Mg2PdO4 (space group Cmmm), at 600 K by DFT (r2SCAN) → frequency below which heat is carried in 100 nm grains (50%) 172 cm-1, frequency below which heat is carried in 100 nm grains (90%) 381 cm-1
Li3BO3 (space group P21/c), at 300 K by DFT (r2SCAN) → frequency below which heat is carried in 100 nm grains (50%) 104 cm-1, frequency below which heat is carried in 100 nm grains (90%) 253 cm-1
Er2SiO4S (space group Cmce), at 600 K by DFT (r2SCAN) → frequency below which heat is carried in 100 nm grains (50%) 59 cm-1, frequency below which heat is carried in 100 nm grains (90%) 299 cm-1
BaGd2PtO5 (space group P4/mbm), at 300 K by DFT (r2SCAN) → frequency below which heat is carried in 100 nm grains (50%) 80 cm-1, frequency below which heat is carried in 100 nm grains (90%) 348 cm-1
Ga2Te5 (space group C2/m), at 300 K by r2SCAN+rVV10 → frequency below which heat is carried in 100 nm grains (50%) 42 cm-1, frequency below which heat is carried in 100 nm grains (90%) 98 cm-1
copper beryllium tin telluride Cu2BeSnTe4 (space group No. 82), at T = 600 K by r2SCAN+rVV10 → frequency below which heat is carried in 100 nm grains (50%) 44 cm-1, frequency below which heat is carried in 100 nm grains (90%) 81 cm-1
F1 Mn1 O4 P1 (space group No. 2), at T = 300 K by r2SCAN+U → frequency below which heat is carried in 100 nm grains (50%) 111 cm-1, frequency below which heat is carried in 100 nm grains (90%) 322 cm-1
calcium gallium nitride Ca6GaN5 (space group No. 193), at T = 300 K by DFT (r2SCAN) → frequency below which heat is carried in 100 nm grains (50%) 94 cm-1, frequency below which heat is carried in 100 nm grains (90%) 231 cm-1